Computed values

Q: What does RPBE//rev-vdW-DF2 give for cyclo[CCCHCHCH] adsorbed on Al-terminated RuAl(100) precovered with 5.6 Cl per nm² (1.07 nm² of surface per periodic cell) (remark: the same calculation in rev-vdW-DF2 missed its lab check on clean surfaces; the layer rearranges into a higher form than its reference, and a lower one may exist; the search may have missed a lower arrangement of the layer)?
A: The formation energy ΔEf with respect to gaseous CH₄ and H₂ is 7.82 eV and the adsorption energy relative to that on the clean surface (positive = destabilized) is 0.98 eV.

Task: estimate the RPBE//r²SCAN+rVV10 result for the reaction Cl* + SiMe3* → SiMe3Cl (ligand's removal by a reducing agent's fragment; following SiMe3Cl → SiMe3* + Cl*; the grafted Si is bonded to three Cu of the surface) on clean copper (111) surface (cell cross-section 0.88 nm² parallel to the surface) (remark: not checked against measurements).
Answer: reaction energy ΔEr to the isolated products -0.79 eV, reaction energy to the adsorbed products, before desorption -0.39 eV and energy required to desorb the gaseous product -0.39 eV

Task: estimate the r²SCAN result for the Hf–vacancy complex (Hf_In–V_In) in IGZO [P2/m, No. 10] (row-ordered Ga/Zn, charge state -2, at two In sites, one coordinated by 6 O (2.15–2.21 Å), the other by 6 O (2.17–2.23 Å)).
Answer: net atomic charge from Bader analysis for one O atom 3.0 Å from the center of the defect -1.28 e, average net Bader charge of 2 oxygen atoms at a distance of 3.6 Å from the defect centre -1.33 e, average net Bader charge of 2 oxygen atoms at a distance of 3.8 Å from the defect centre -1.27 e, net atomic charge from Bader analysis for one In atom 4.2 Å from the center of the defect 1.94 e, net atomic charge from Bader analysis for one In atom 4.3 Å from the center of the defect 1.93 e and net atomic charge from Bader analysis for one In atom 4.8 Å from the center of the defect 1.93 e

Task: estimate the RPBE on rescaled PBEsol geometries result for the (5 5 -2) surface of W [Im-3m] (unreconstructed, vicinal to (110)) (remark: not checked against measurements).
Answer: vacuum work function 4.21 eV